1. CdHg2SeTe2(010) slab (Cmc21, #36), slab thickness = 11.7 Å: r²SCAN surface energy 0.18 J/m2
2. Pd6Au2Ag(100) slab (C2/m, #12), slab thickness = 8.4 Å: r2SCAN+SOC (remark: doubtful: it includes the strain energy of another functional's geometry) surface energy 1.69 J/m2
3. Co3Cu(110) slab (P4/mmm, #123), slab thickness = 7.0 Å: MEAM (force field) surface energy 1.95 J/m2
4. YNbSi (P4/nmm), (001) surface, 15.4 Å film: r2SCAN+SOC surface energy 0.88 J/m2